Computed values

PBE0-D3(BJ)//ωB97X-D3(BJ) gives the gas-phase ion-pair formation e⁻ + IrCp(CO) → IrCp⁻ + CO⁺ + e⁻ (remark: not checked against measurements; a ground state's spin is unsure) a thermochemical threshold at 0 K of 15.99 eV.
r2SCAN+rVV10 predicts that BuPO3H2 adsorbed on amorphous SiO2 with 2.1 OSiMe3 and 2.1 OH per nm² (associative (non-dissociative) adsorption at 0.69 nm⁻²) (remark: not checked against measurements; one small patch, and a learned potential made the glass; the surface is metastable, as it has a lower form) has an adsorbate binding energy E<sub>b</sub> (more negative = stronger binding) of -1.48 eV.
RPBE predicts that a single Mo adatom on Cu(111) with Au in a quarter of its top layer (remark: not checked against measurements; the saddle is unconfirmed; the added element's arrangement is assumed) has an E<sub>d</sub> (hopping, easiest direction) of 0.163 eV.
r2SCAN + T-matrix and Boltzmann transport predicts that Zr<sub>Zn</sub> in IGZO in R3m (ordered structure, +2 charge state, defect concentration 1×10²⁰ cm⁻³, electron-phonon scattering neglected) (remark: this method missed its lab check on dopants that give free carriers; the defect's scattering is probably a little low; the real, disordered material conducts heat much less well) has an average phonon-defect scattering rate at 0.5 THz due to force-constant changes only of 0.014 ns⁻¹, an average phonon-defect scattering rate at 1 THz due to force-constant changes only of 0.19 ns⁻¹, an average phonon-defect scattering rate at 1.5 THz due to force-constant changes only of 1.1 ns⁻¹, an average phonon-defect scattering rate at 2 THz due to force-constant changes only of 6.1 ns⁻¹, an average phonon-defect scattering rate at 3 THz due to force-constant changes only of 40 ns⁻¹ and an average phonon-defect scattering rate at 4 THz due to force-constant changes only of 30 ns⁻¹.
r2SCAN-D4//ωB97X-D3(BJ) gives the gas-phase dissociative electron attachment e⁻ + MgCl(NMe2) → Mg(NMe2)⁻ + Cl (remark: not checked against measurements) a thermochemical threshold at 0 K of 3.67 eV.
rev-vdW-DF2 on r2SCAN+rVV10 geometries gives the reaction Si-O + HF → Si-F + H-O of one molecule with one Si-O bond in porous carbon-doped oxide (SiCOH) with a methyl-to-silicon ratio of 2:3 (Si<sub>27</sub>C<sub>18</sub>O<sub>45</sub>H<sub>54</sub> supercell) (for one 1.62 Å Si–O bond selected for low transition-state energy, attacked Si coordinated by 3 O and 1 C, leaving O by 2 Si, Si–O–Si angle 136°) (remark: not checked against measurements; the glass is a bond-switching model) an insertion energy of the intact molecule from the gas phase to a site beside the bond in the empty glass of -0.40 eV.
rev-vdW-DF2 predicts that the bond scission of adsorbed SiH<sub>2</sub>Cl<sub>2</sub> that gives SiHCl<sub>2</sub>* and H* on tungsten (110) (remark: it probably has a faster way to split) has a silicon-hydrogen distance in the activated complex (bond being broken) of 2.00 Å, a magnitude of the imaginary frequency at the transition state in the rigid-slab approximation of 508 cm^-1, a net Bader charge of the adsorbate at the transition state of -0.84 e and a ZPE correction to the forward barrier of -0.05 eV.
DFT (PBEsol) gives In<sub>Mg</sub> in periclase (magnesium monoxide) (net charge +1 e) an indium–oxygen distance for the 6 closest oxygen neighbors of 2.14 Å and an In–O bond-stretching stiffness for each of the 6 O atoms closest to In of 6.2 eV/Å².